Computed values

Q: What does HSE06 on r2SCAN geometries give for a Zn atom (bonded to 3 O; to 4 O without the defect; 1.73 Å from the defect) at an O vacancy (charge 0; the missing O was bonded to 1 In, 1 Ga and 2 Zn; nearest metals Ga at 1.5 Å, Zn at 1.7 Å, In at 2.3 Å, Zn at 2.6 Å and Zn at 3.3 Å) in amorphous form of InGaZnO4 (remark: such values missed their lab check; a learned potential made the glass)?
A: The ⁶⁷Zn quadrupolar coupling constant C_Q is 11.8 MHz.